Experiment gives InN (P63mc) a band gap of 0.7 eV (wurtzite, 298 K, approximate). With HSE06+SOC, we obtain for hexagonal InN a calculated E_gap of 0.67 eV.

With LDA (VWN), we obtain for PdCoGe2 (Pmn2_1) a calculated E_gap of 0.00 eV.